Calculated properties

Formula & Symmetry & System & experimental value & Method & Remark & Result \\
\hline
MnNiPdSe6 & P312 & - & - & DFT (LDA) & not the ground state & net magnetic moment 0.31 μB/atom \\
B3 BeS & - & at 3 GPa & BeS (F-43m) at ambient pressure: band gap 5.5 eV & DFT-HSE06 & - & calculated band gap 4.10 eV \\
AsHf2Mg2P3 & Pm & - & - & DFT-PBEsol & without LO-TO splitting & highest zone-center phonon frequency 327 cm-1 \\
MoSiY & P4/nmm & - & - & DFT-PBEsol & - & net magnetic moment 0.01 μB/atom \\